{"compound": "TaVN2", "space_group": "Imm2", "method": "PBEsol", "density of states within about 0.2 eV of the Fermi level [states/eV per atom]": 0.102}
{"compound": "cubic double perovskite Ba2YTaO6", "method": "PBEsol", "Poisson's ratio (Hill average)": 0.259, "longitudinal speed of sound in a polycrystal [km/s]": 6.116, "transverse speed of sound in a polycrystal [km/s]": 3.488, "elastic Debye temperature [K]": 468.2}
{"compound": "TiGe", "space_group": "F-43m", "method": "WC", "calculated smallest direct gap [eV]": 0.151}
{"compound": "ZrTi3Si3Ge", "space_group": "Pm", "system": "+1.5% biaxial strain in the (010) plane, other dimensions held", "method": "PBE", "density of states within about 0.2 eV of the Fermi level [states/eV per atom]": 0.321, "energy relative to the unstrained cell [meV/atom]": 7.028, "mean in-plane stress, positive in tension [GPa]": 4.443}
{"compound": "HfMoO5", "space_group": "Pm", "method": "r2SCAN", "remark": "doubtful", "mean electron effective mass [m_e]": 0.78}
{"compound": "CaF2", "space_group": "Fm-3m", "system": "+3% uniaxial strain along [001], other dimensions held", "method": "revPBE+D3(BJ)", "energy relative to the unstrained cell [meV/atom]": 5.805, "uniaxial stress, positive in tension [GPa]": 4.234}
{"compound": "PbTiS3", "space_group": "R3m", "system": "+3% [11-20] uniaxial strain, lateral dimensions fixed", "method": "rev-vdW-DF2", "mean distance to the nearest neighbour [Å]": 2.535, "shortest distance from Pb to its first shell of neighbours [Å]": 2.640, "longest distance from Pb to its first shell of neighbours [Å]": 2.649}
{"compound": "InAlPAs", "space_group": "R3m", "method": "r2SCAN", "formation energy [eV/atom]": -0.5}
{"compound": "Sb2SeTe2", "system": "sheet, +1.5% biaxial strain in its plane", "method": "LAK", "calculated band gap [eV]": 0.9}
{"compound": "LaAlTa2Se8", "space_group": "C2", "method": "HSE06@PBE", "calculated band gap [eV]": 0.9}
{"compound": "Ruddlesden-Popper Sr3Mo2O7", "space_group": "I4/mmm", "method": "PW91", "calculated band gap [eV]": 0.0}
{"compound": "ordered Ge0.5Si0.5O2", "space_group": "I-4", "system": "+1.2% (110) biaxial strain", "method": "rigid-ion Morse (force field)", "remark": "doubtful", "mean in-plane stress, positive in tension [GPa]": 1.250}